bare a-InGaZnO4, F atom (bonded to Ga of the surface; F-surface Ga 1.86 Å) of reacted NF3 (split into NO (with O from the slab, on O), F (on In and Zn) and 2 × F (on Ga)), coverage 0.86 per nm² by HSE06 ΔSCF on r2SCAN+rVV10 geometries (remark: its lab check passed, but had no case like this; one small patch, and a learned potential made the glass; other products may be lower) -> E_B(F 1s) (adsorbate-free surface E_vac = 0, calibrated to one experimental line) 690.12 eV
bare alpha-Al2O3 (0001), F atom (bonded to B, and to Al of the surface) of intact adsorbed BF3, coverage 0.73 per nm² by PBEsol ΔSCF on r2SCAN+rVV10 geometries (remark: its lab check passed, but had no case like this; partly dissociated, with a bond stretched by over 18%) -> E_B(F 1s) (adsorbate-free surface E_vac = 0, calibrated to one experimental line) 691.95 eV
TiN(111) with a complete O monolayer at the would-be N positions and 1/3 ML of H bound to O, F atom (bonded to Mo; F-Mo 1.84 Å) of intact adsorbed MoF6, coverage 1.08 per nm² by PBEsol ΔSCF on r2SCAN+rVV10 geometries (remark: its lab check passed, but had no case like this; an idealized termination; may be in another magnetic state; a bond of the surface opens) -> F 1s core-level binding energy relative to E_F (calibrated against one experimental peak) 684.41 eV
bare Ru(0001), F atom (in F4W; bonded to W; one of 2 alike) of the adsorbed product of the step WF5* → WF4* + F* (earlier: WF6 dissociates at its bond to F), coverage 0.99 per nm² by RPBE ΔSCF on r2SCAN+rVV10 geometries (remark: its lab check passed, but had no case like this; the product may have lower forms) -> F 1s core-level binding energy relative to E_F (calibrated against one experimental peak) 684.66 eV
O-covered Mo(110) (0.50 ML, threefold sites, 2×1), F atom (bonded to Hf, and to Mo of the surface; one of 2 alike) of intact adsorbed HfF4, coverage 0.89 per nm² by RPBE ΔSCF on r2SCAN+rVV10 geometries (remark: its lab check passed, but had no case like this) -> F 1s core-level binding energy relative to E_F (calibrated against one experimental peak) 684.51 eV
(0001)-oriented β-Si3N4 with surface concentrations of 6.0 × 10¹⁴ NH2/cm² and 6.0 × 10¹⁴ NH/cm², F atom (in F5H5HfN3W; bonded to W and Hf) of the adsorbed product of the step Hf-N-H* + WF6 → Hf-N-WF5* + HF (earlier: HfCl4 binds at N-H and loses Cl as HCl, then NH3 replaces the grafted group's Cl with NH2, releasing HCl (three times)), coverage 0.67 per nm² by PBEsol ΔSCF on r2SCAN+rVV10 geometries (remark: its lab check passed, but had no case like this; the product may have lower forms) -> E_B(F 1s) (adsorbate-free surface E_vac = 0, calibrated to one experimental line) 688.87 eV
bare Ir(111), F atom (bonded to Ti; one of 2 alike) of intact adsorbed TiF4, coverage 0.98 per nm² by r2SCAN ΔSCF on r2SCAN+rVV10 geometries (remark: its lab check passed, but had no case like this) -> F 1s core-level binding energy relative to E_F (calibrated against one experimental peak) 683.27 eV
clean NiSi(010) (Pnma setting, b the shortest axis), F atom (bonded to Si of the surface) of reacted hexafluorobutadiene (split into C4F5 (on Ni and Si) and F (on Si)), coverage 0.89 per nm² by PBEsol ΔSCF on r2SCAN+rVV10 geometries (remark: its lab check passed, but had no case like this; the thin slab distorts; the surface is metastable, as it has a lower form; other products may be lower) -> F 1s core-level binding energy relative to E_F (calibrated against one experimental peak) 684.99 eV